Calculated properties

DFT-PBEsol gives tetragonal ordered CoPt₄Zn₀.₅Cd₀.₅ in No. 139 an energy of mixing from CoPt4Zn and CoPt4Cd in the P4/mmm structure of 13.48 meV/atom, a Poisson's ratio (Hill average) of 0.337, a longitudinal speed of sound in a polycrystal of 4.469 km/s, a transverse speed of sound in a polycrystal of 2.216 km/s and an elastic Debye temperature of 304.2 K.